DFT results

Task: estimate the mTASK result for Na2SrSe2 (space group P-3m1) (-1% biaxial strain in the (11-20) plane).
Answer: hole mass (harmonic mean over directions) 1.828 m_e

Task: estimate the r2SCAN meta-GGA result for P1 S5 W1 (space group C2/c, #15).
Answer: energy of formation -0.29 eV/atom